First-principles data

B2GP-PLYP-D3(BJ)//ωB97X-D3(BJ) run on the gas-phase dissociation SnMe2(OMe) → SnMe2 + OCH3 (remark: not checked against measurements) finished: bond dissociation energy at 0 K = 2.24 eV
PBE0-D3(BJ)//ωB97X-D3(BJ) run on reaction LaOBr(g) → LaO(g) + Br(g) (remark: not checked against measurements) finished: bond dissociation energy at 0 K = 4.30 eV
B2GP-PLYP-D3(BJ)//ωB97X-D3(BJ) run on gas-phase dissociation GeMe3(NEtMe) → GeMe3 + NEtMe (remark: not checked against measurements) finished: bond dissociation energy at 0 K = 3.25 eV
B2GP-PLYP-D3(BJ)//ωB97X-D3(BJ) run on gas-phase dissociation SiMe3F → SiMe3 + F (remark: not checked against measurements) finished: bond dissociation energy at 0 K = 6.82 eV
PBE0-D3(BJ)//ωB97X-D3(BJ) run on reaction SeO(OH)(g) → Se(OH)(g) + O(g) (remark: not checked against measurements) finished: bond dissociation energy at 0 K = 4.11 eV
B2GP-PLYP-D3(BJ)//ωB97X-D3(BJ) run on gas-phase dissociation BEt3 → BEt2 + C2H5 (remark: not checked against measurements) finished: bond dissociation energy at 0 K = 4.15 eV
PBE0-D3(BJ)//ωB97X-D3(BJ) run on gas-phase dissociation AlMe2(NEtMe) → AlMe2 + NEtMe (remark: not checked against measurements) finished: bond dissociation energy at 0 K = 3.81 eV
B2GP-PLYP-D3(BJ)//ωB97X-D3(BJ) run on reaction CoS2(g) → CoS(g) + S(g) (remark: not checked against measurements; a ground state's spin is unsure) finished: bond dissociation energy at 0 K = 2.55 eV
ωB97M-V//ωB97X-D3(BJ) run on the gas-phase dissociation VMe4 → VMe3 + CH3 (remark: not checked against measurements) finished: bond dissociation energy at 0 K = 2.14 eV
PBE0-D3(BJ)//ωB97X-D3(BJ) run on gas-phase dissociation AlMe2(acac) → AlMe(acac) + CH3, acac: acetylacetonato (remark: not checked against measurements) finished: bond dissociation energy at 0 K = 3.61 eV
r2SCAN-D4//ωB97X-D3(BJ) run on the gas-phase dissociation ICl3 → ICl2 + Cl (remark: not checked against measurements) finished: bond dissociation energy at 0 K = 1.60 eV
r2SCAN-D4//ωB97X-D3(BJ) run on reaction GaHBr(g) → GaH(g) + Br(g) (remark: not checked against measurements) finished: bond dissociation energy at 0 K = 2.66 eV
ωB97M-V//ωB97X-D3(BJ) run on ZrH3(SH) → ZrH3 + SH (gas phase) (remark: not checked against measurements) finished: bond dissociation energy at 0 K = 4.00 eV
B2GP-PLYP-D3(BJ)//ωB97X-D3(BJ) run on the gas-phase dissociation BH2(CO) → BH(CO) + H (remark: not checked against measurements) finished: bond dissociation energy at 0 K = 3.81 eV
CCSD(T)//ωB97X-D3(BJ) run on the gas-phase dissociation SnCl3(NH2) → SnCl2(NH2) + Cl (remark: not checked against measurements) finished: bond dissociation energy at 0 K = 3.64 eV
CCSD(T)//ωB97X-D3(BJ) run on reaction MoCl4I(g) → MoCl4(g) + I(g) (remark: not checked against measurements; some of this molecule's thresholds have a large triples correction) finished: bond dissociation energy at 0 K = 0.64 eV